Simulation summary

compound  case  method  remark  result
amorphous SiO2 with 4.1 OH/nm²  reaction O-H* + Mo(MeCp)(CO)2(NO) → O-Mo(CO)2(NO)* + MeCpH (Mo(MeCp)(CO)2(NO) = dicarbonyl(methylcyclopentadienyl)(nitrosyl)molybdenum) at a full inhibitor layer of (dimethylamino)trimethylsilane (bound by SiMe3(NMe2) + H* → SiC3H9* + C2H7N; 2.8 per nm²), less one molecule per cell,, 1.45 nm² cell, gas at 10 Pa  transition-state theory on ωB97M-V//r2SCAN+rVV10  not checked against measurements; from a constrained structure, not a true saddle; one patch of a glass that a learned potential made; the slab has a lower form; with estimated vibrations  Arrhenius activation energy for reaction from the adsorbed state (250 °C) 1.26 eV; log10 of the rate constant from the adsorbed state in s⁻¹ at 250 °C 0.7; log10 γ (γ = reaction probability per collision) at 250 °C -10.7
bare W(110)  reaction [C3H4F3S]* + HfCl4 → Cl* + [C3H4F3S]HfCl3 at a full inhibitor layer of CF3C2H4SH (bound by CF3C2H4SH → C3H4SF3* + ½ H2; 6.1 per nm²), less one molecule per cell,, 1.48 nm² cell, gas at 10 Pa  transition-state theory on optB88-vdW//r2SCAN+rVV10  not checked against measurements; from a constrained structure, not a true saddle; the reference layer relaxed to a lower form; the top may be a constrained point on the way into the layer; with estimated vibrations  log10 of the site-normalized net reaction rate in s⁻¹ at 150 °C, with competing channels neglected -16.0; log10 of the site-normalized net reaction rate in s⁻¹ at 250 °C, with competing channels neglected -13.2; log10 of the site-normalized net reaction rate in s⁻¹ at 350 °C, with competing channels neglected -11.2
amorphous HfO2 with 6.7 OH/nm²  reaction Mo(NMe2)4 → Mo(NMe2)3* + NMe2* (Mo(NMe2)4 = tetrakis(dimethylamido)molybdenum), 1.19 nm² cell, gas at 10 Pa  transition-state theory on HSE06-D3(BJ)//r2SCAN+rVV10  r2SCAN+rVV10 missed its lab check on sticking probabilities; a lower path may exist; a spin crossing wasn't calculated; a structure isn't fully relaxed; crowded by its periodic images; one patch of a glass that a learned potential made; other bonds change too; the path was followed in a higher electronic state; with estimated vibrations  log10 of the rate constant from the adsorbed state in s⁻¹ at 250 °C -1.0
bare Pnma-NiSi(010) (b < a, c)  reaction Ru(EtCp)2 → C14H17Ru* + H* (by C-H scission; Ru(EtCp)2 = bis(ethylcyclopentadienyl)ruthenium), 1.13 nm² cell  r2SCAN+rVV10  crowded by its periodic images; the slab has a lower form  C–H separation at the saddle point for the bond that breaks 1.64 Å; lower bound on ν_imag of the transition state 736 cm^-1
bare Cu(111) surface  reaction Mn(EtCp)2 → C14H17Mn* + H* (by C-H scission; Mn(EtCp)2 = bis(ethylcyclopentadienyl)manganese), 0.88 nm² cell  rev-vdW-DF2//r2SCAN+rVV10  not checked against measurements; the gas's spin state is unsure  reaction energy with the products still adsorbed, referenced to the separated reactants -1.88 eV
hydroxylated wurtzite ZnO(0001), with 5.6 bridging OH per nm²  reaction MoCl5 → MoCl3* + Cl* + Cl* (in which further bonds part too), 1.08 nm² cell  optB88-vdW//r2SCAN+rVV10  r2SCAN+rVV10 missed its lab check on barriers; a lower path may exist; includes a rearrangement of the surface; other bonds change too; the polar slab has an unscreened field  activation barrier relative to the adsorbed state 0.55 eV
clean (100) surface of TiN  reaction Ru(chd)(CO)3 → Ru(chd)(CO)2* + CO* (Ru(chd)(CO)3 = tricarbonyl(1,3-cyclohexadiene)ruthenium) at a full inhibitor layer of 3-hexyne (bound by hexyne → C6H9* + ½ H2; 2.8 per nm²), less one molecule per cell,, 1.78 nm² cell  r2SCAN+rVV10  not checked against measurements; from a constrained structure, not a true saddle  transition-state level, with the zero of energy at the separated reactants -0.04 eV; activation barrier relative to the adsorbed state 0.89 eV; inhibitor-induced shift in transition-state energy (inhibited minus uninhibited surface, each at its best site) 0.89 eV
bare Ru(0001) surface  bis(cyclopentadienyl)cobalt adsorbed on a full inhibitor layer of acetylacetone (enol) (bound by Hacac → C5H7O2* + ½ H2; 2.5 per nm²), less one molecule per cell,, 1.57 nm² cell  r2SCAN+rVV10  not checked against measurements  molecular E_ads, negative for exothermic adsorption -1.11 eV
amorphous Si3N4 with surface densities of 4.3 NH2 and 4.3 NH per nm²  reaction N-H* + HfCp(NMe2)3 → N-Hf(C5H5)(NMe2)2* + HNMe2 (HfCp(NMe2)3 = (cyclopentadienyl)tris(dimethylamido)hafnium) at a full inhibitor layer of octylphosphonic acid (bound by OctPO3H2 + NH2* → PC8H18O3* + NH3; 4.3 per nm²), 1.16 nm² cell, gas at 10 Pa  transition-state theory on r2SCAN+rVV10  not checked against measurements; from a constrained structure, not a true saddle; its edge-sharing tetrahedra may be unusually reactive; one patch of a glass that a learned potential made; other bonds change too; the final products' energy is unknown; the slab has a lower form; with estimated vibrations  log10 of the site-normalized net reaction rate in s⁻¹ at 150 °C, with competing channels neglected -167.8; log10 of the site-normalized net reaction rate in s⁻¹ at 250 °C, with competing channels neglected -136.6; log10 of the site-normalized net reaction rate in s⁻¹ at 350 °C, with competing channels neglected -115.3
H–Si(110) (every top-layer Si singly H-terminated)  reaction MoCl5 → MoCl5* (in which the surface's Si-Si bond parts), 1.25 nm² cell, gas at 10 Pa  transition-state theory on optB88-vdW//r2SCAN+rVV10  r2SCAN+rVV10 missed its lab check on sticking probabilities; the product can fall back, so it assumes a further step that takes 1 s; with estimated vibrations  log10 of the site-normalized net reaction rate in s⁻¹ at 150 °C, with competing channels neglected -15.3; log10 of the site-normalized net reaction rate in s⁻¹ at 250 °C, with competing channels neglected -15.0; log10 of the site-normalized net reaction rate in s⁻¹ at 350 °C, with competing channels neglected -14.8; log10 of the site-normalized net reaction rate in s⁻¹ at 450 °C, with competing channels neglected -14.6
(0001) surface of wurtzite CoO bearing 5.7 bridging OH groups per square nanometre, representing cobalt native oxide  reaction O-H* + Mo(cht)(CO)3 → O-Mo(CO)3(cht·H)* (Mo(cht)(CO)3 = tricarbonyl(cycloheptatriene)molybdenum), 1.40 nm² cell  rev-vdW-DF2//r2SCAN+rVV10  r2SCAN+rVV10 missed its lab check on barriers; this method nearly closes the oxide's gap  transition-state level, with the zero of energy at the separated reactants 0.16 eV
bare Pt(111)  reaction Hf(NMe2)4 → Hf(NMe2)3* + NMe2* (Hf(NMe2)4 = tetrakis(dimethylamido)hafnium) at a full inhibitor layer of pyridine (bound by pyridine → C5H4N* + ½ H2; 4.2 per nm²), less one molecule per cell,, 1.67 nm² cell  rev-vdW-DF2//r2SCAN+rVV10  not checked against measurements; from a constrained structure, not a true saddle  transition-state level, with the zero of energy at the separated reactants 1.76 eV; activation barrier relative to the adsorbed state 2.43 eV; inhibitor-induced shift in transition-state energy (inhibited minus uninhibited surface, each at its best site) 4.32 eV
bare β-Mo2N(001)  reaction SiMe3(NMe2) → C5H14NSi* + H* (by C-H scission, on the surface's metal atoms; SiMe3(NMe2) = (dimethylamino)trimethylsilane), 1.44 nm² cell  r2SCAN+rVV10  this method missed its lab check on barriers; r2SCAN+rVV10's magnetism here may be an artefact; the slab has a lower form  activation barrier relative to the adsorbed state 0.60 eV; transition-state level, with the zero of energy at the separated reactants -1.04 eV
amorphous Al2O3 with 7.2 OH/nm²  reaction [C2H3O2]* + MoO2(acac)2 → acac* + [C2H3O2]MoO2(acac)* (MoO2(acac)2 = bis(acetylacetonato)dioxomolybdenum) at a full inhibitor layer of acetic acid (bound by AcOH + OH* → C2H3O2* + H2O; 5.4 per nm²), less one molecule per cell,, 1.11 nm² cell  rev-vdW-DF2//r2SCAN+rVV10  not checked against measurements; one patch of a glass that a learned potential made; the reference layer relaxed to a lower form; the slab has a lower form  reaction energy with the products still adsorbed, referenced to the separated reactants 0.82 eV
bare Mo(110) surface  reaction [C7H15F3NSi]* + MoCl5 → Cl* + [C7H15F3NSi]MoCl4* at a full inhibitor layer of (dimethylamino)dimethyl(3,3,3-trifluoropropyl)silane (bound by SiMe2(C2H4CF3)(NMe2) → SiC7H15NF3* + ½ H2; 2.0 per nm²), 1.54 nm² cell, gas at 10 Pa  transition-state theory on rev-vdW-DF2//r2SCAN+rVV10  not checked against measurements; from a constrained structure, not a true saddle; the adsorbed precursor is ionized, so this holds only at about one per cell; the top may be a constrained point on the way into the layer; with estimated vibrations  Arrhenius activation energy for reaction from the adsorbed state (400 °C) 0.66 eV; log10 of the rate constant from the adsorbed state in s⁻¹ at 400 °C 7.2
bare Co(0001)  reaction C4H7O* + H2O → butanal + OH* at a full inhibitor layer of butanal (bound by butanal → C4H7O* + ½ H2; 6.1 per nm²), 1.47 nm² cell  RPBE//r2SCAN+rVV10  r2SCAN+rVV10 missed its lab check on layers' densities and losses  reaction energy with the products still adsorbed, referenced to the separated reactants 1.74 eV; energy of the separated products relative to the separated reactants, with surface annealing -0.93 eV
non-crystalline RuO2 skin on Ru(0001) carrying 3.8 OH groups per nm² (native oxide of ruthenium, modelled)  reaction O-H* + Ru(chd)(CO)3 → O-Ru(CO)3(chd·H)* (Ru(chd)(CO)3 = tricarbonyl(1,3-cyclohexadiene)ruthenium), 1.57 nm² cell  RPBE//r2SCAN+rVV10  r2SCAN+rVV10 missed its lab check on barriers; its electronic state is in doubt; one patch of a glass that a learned potential made; other bonds change too  transition-state level, with the zero of energy at the separated reactants 2.27 eV; largest barrier from a minimum on the path itself 1.63 eV
GaN(0001) with θ(OH) = 0.75 and θ(H2O) = 0.25 per top-layer Ga atom  MoF6 adsorbed, 1.05 nm² cell  optB88-vdW//r2SCAN+rVV10  not checked against measurements; includes a surface proton's move; the polar slab has an unscreened field; the slab has a lower form  molecular E_ads, negative for exothermic adsorption -1.49 eV
amorphous MoO3 with 4.1 OH per nm² (a model of molybdenum's native oxide), carrying the product of O-H* + Ru(C6H6)(chd) → O-Ru(C6H6)(chd·H)*  reaction Ru(C6H6)(chd·H)* + H2 → Ru(chd·H)(H2)* + C6H6, 1.46 nm² cell  HSE06-D3(BJ)//r2SCAN+rVV10  not checked against measurements; a lower path may exist; from a constrained structure, not a true saddle; its electronic state is in doubt; one patch of a glass that a learned potential made; the precursor's own reaction is doubtful  activation barrier relative to the adsorbed state 1.64 eV; transition-state level, with the zero of energy at the separated reactants 1.47 eV
H-capped germanium (100)-(2×1) surface, one H on each atom of the dimers  reaction MoO2Cl2 → MoO2Cl* + Cl*, 1.28 nm² cell  rev-vdW-DF2//r2SCAN+rVV10  r2SCAN+rVV10 missed its lab check on barriers; a lower path may exist  activation barrier relative to the adsorbed state 1.54 eV; transition-state level, with the zero of energy at the separated reactants 1.16 eV
bare cubic TaN(100), distorted  MoO2Cl2 adsorbed on a full inhibitor layer of acetic acid (bound by AcOH → C2H3O2* + ½ H2; 5.2 per nm²), less one molecule per cell,, 1.54 nm² cell  optB88-vdW//r2SCAN+rVV10  not checked against measurements; its electronic state is in doubt; the ideal slab's distortion is peculiar to this cell  molecular E_ads, negative for exothermic adsorption -3.92 eV
AlN(0001), with NH2 on three in four of the top Al atoms and NH3 on the rest, carrying the product of Ru(chd)(CO)3 → Ru(chd)(CO)2* + CO  reaction Ru(chd)(CO)2* + H2 → Ru(chd)(CO)(H2)* + CO (with further changes of bonds), 1.00 nm² cell  HSE06-D3(BJ)//r2SCAN+rVV10  not checked against measurements; a higher saddle may lie on the way; other bonds change too; the ligand could probably leave far faster unaided; the polar slab has an unscreened field; the reference surface relaxed to a lower form; the saddle may be that of another motion; the surface rearranged as it relaxed  largest barrier from a minimum on the path itself 2.32 eV
bare NiAl(110)  (cyclopentadienyl)tris(dimethylamido)hafnium adsorbed, 0.92 nm² cell, gas at 10 Pa  transition-state theory on r2SCAN+rVV10  not checked against measurements; crowded by its periodic images  lg θeq for molecular adsorption at 250 °C, with no reactions considered -6.7
amorphous Ta2O5 at 4.7 OH per nm² with surface O-MoOF3* formed via O-H* + MoOF4 → O-MoOF3* + HF  reaction MoOF3* + H2 → MoHOF2* + HF, 1.27 nm² cell  r2SCAN+rVV10  one patch of a glass that a learned potential made; the precursor's own reaction is doubtful; the slab has a lower form  Mo-H distance of the bond formed in the reaction, in the product geometry 1.74 Å